Q: What does RPBE//r²SCAN+rVV10 give for the reaction Zn* + 2 F* + CH3COOH(g) → Zn vacancy + ZnF(CH3COO)(g) + HF(g) at a top Zn atom (originally bonded to 4 F and 1 O) on fluorinated w-ZnO(101̄0) (11.9 F/nm²) (1.34 nm² cell) (remark: r2SCAN+rVV10 missed its lab check on which materials etch; the surface is metastable, as it has a lower form)?
A: The overall reaction energy per atom removed is 1.36 eV.

Task: estimate the ωB97M-V//ωB97X-D3(BJ) result for the gas-phase dissociation HNiPr2⁺ → NiPr2 + H⁺ (parent molecule: diisopropylamine) (remark: not checked against measurements).
Answer: dissociation energy at 0 K 9.68 eV

Q: What does scalar-relativistic MP2 give for a neutral Tc atom interacting with a neutral Au atom in vacuum (lowest electronic state found, relative to the separate atoms) (remark: not checked against measurements)?
A: The two-body interaction energy at 0.4 Å separation is 7737.3 eV, the two-body interaction energy at 1 Å separation is 260.9 eV, the two-body interaction energy at 1.1 Å separation is 162.3 eV, the two-body interaction energy at 1.2 Å separation is 102.3 eV, the two-body interaction energy at 1.3 Å separation is 65.04 eV and the two-body interaction energy at 1.4 Å separation is 41.58 eV.

Task: estimate the r²SCAN+rVV10 result for AlCl₃ on bare silicon(111), (2×2) with adatoms and rest atoms (coverage 0.65 per nm², intact).
Answer: surface deformation energy 0.16 eV, deformation energy of the adsorbate 0.62 eV, adsorbate-surface interaction energy E_int at the adsorbed geometry -2.72 eV, nonlocal vdW term of the adsorption energy -0.30 eV, adsorption ΔZPE 0.01 eV and maximum harmonic frequency of the adsorbate 507 cm⁻¹

Task: estimate the r2SCAN result for an O atom (bonded to 2 Hf at 2.06 to 2.18 Å and 1 W at 2.09 Å; 2.0 Å from the defect's centre; 2.1 Å into the orthorhombic Hf0.5Zr0.5O2 from the electrode's outer plane that the polarization points away from) at an O vacancy (3.9 Å into the orthorhombic Hf0.5Zr0.5O2 from the electrode's outer plane that the polarization points away from) in a stack of orthorhombic Hf0.5Zr0.5O2 between W(001) electrodes with 6.0 more O per nm² (remark: one small model of the interface; the stack has a lower, rebuilt form; includes a wider rearrangement of the stack).
Answer: q_Bader(O) in the ground state -1.31 e and electron gain Δn at the core-hole site (bands within ~1 eV of E_F) -0.01

Task: estimate the HSE06 on r²SCAN geometries result for an In atom (bonded to 5 O; 3.55 Å from the defect) at an O vacancy holding one H (charge -1; as H on metal; the missing O was bonded to 2 In, 1 Ga and 1 Zn; nearest metals In at 2.1 Å, Ga at 2.1 Å, Zn at 2.2 Å, In at 2.3 Å and Zn at 3.3 Å) in a-InGaZnO₄ (remark: such values missed their lab check, which had only other elements; a learned potential made the glass; it may ionize in a larger cell; metals trap two of the electrons, and in HSE06 such forms are almost never as stable as charge +1; the sign means little, as η is near 1).
Answer: C_Q(¹¹⁵In) 225 MHz

Q: What does HSE06 ΔSCF on r²SCAN+rVV10 geometries give for a Zr atom (bonded to 4 N, and to 3 O of the surface) of intact adsorbed Zr(NEtMe)4 on Al₂O₃(0001) (α phase, clean surface) (coverage 0.73 per nm²) (remark: its lab check passed, but had no case like this; its calibration, in a metal, may not carry over; less sure for a transition metal in a compound)?
A: The binding energy E_b of the zirconium 3d5/2 level with respect to the vacuum level of the surface without adsorbates (calibrated to one measured line) is 187.01 eV.

Q: What does r²SCAN ΔSCF on HSE06 geometries give for an O atom (bonded to 3 Al at 1.78 to 1.82 Å; 2.9 Å from the defect's centre; 1.5 Å into the amorphous Al2O3 from the interface) at an O vacancy with added N (charge 0; spin moment 1 μB; 0.6 Å into the amorphous InGaZnO4 from the interface) in a stack of amorphous Al₂O₃ on an amorphous InGaZnO₄ substrate (remark: atoms' shifts narrowly missed their lab check; one small model of the interface; the mean of any spin-split line)?
A: The O 1s binding energy shift with respect to the same atom without the defect is -0.10 eV.

Task: estimate the scalar-relativistic r²SCAN result for a neutral B atom interacting with a neutral Mg atom in vacuum (lowest electronic state found, relative to the separate atoms) (remark: not checked against measurements).
Answer: two-body interaction energy at 1.3 Å separation 8.176 eV, two-body interaction energy at 1.4 Å separation 5.410 eV, two-body interaction energy at 1.5 Å separation 3.344 eV, two-body interaction energy at 1.6 Å separation 1.871 eV, two-body interaction energy at 1.8 Å separation 0.225 eV and two-body interaction energy at 2 Å separation -0.439 eV

Q: What does PBEsol give for rutile TiO2 ((001) film strained 50% of the way to the lattice of RhO2, space group P42/mnm, the ideal rutile cell's axes a ≤ b, single domain at 0 K and fixed strain) (remark: the same calculation in r2SCAN+rVV10 missed its lab check; undoped rutile TiO2 comes out much too soft)?
A: The out-of-plane dielectric constant between fields of ±1 MV/cm is 341, the induced OOP polarization at a bias field of 1 MV/cm is 30.08 μC cm⁻² and the electrostatic energy density stored at 1 MV/cm along the film normal is 11.91 J/cm³.

Q: What does r²SCAN ΔSCF on r²SCAN+rVV10 geometries give for an O atom (in OH; bonded to H, and to Si of the surface; donating an H bond to N) of reacted acetic acid (split into C2H3O (on N and Si) and OH (on Si)) on adsorbate-free β-Si₃N₄(0001) (coverage 0.67 per nm²) (remark: its lab check passed, but had no case like this; the surface is metastable, as it has a lower form; other products may be lower)?
A: The binding energy E_b of the oxygen 1s level with respect to the vacuum level of the surface without adsorbates (calibrated to one measured line) is 537.35 eV.

Q: What does RPBE//r²SCAN+rVV10 give for H2 adsorbed on a full inhibitor layer of 3-hexyne (bound by hexyne → C6H9* + ½ H2; 3.3 per nm²) on Mo(110) (clean surface) (1.54 nm² cell) (remark: r2SCAN+rVV10 missed its lab check on layers' densities and losses; the reference surface relaxed to a lower form)?
A: The molecular ΔE_ads (negative for binding) is 0.21 eV.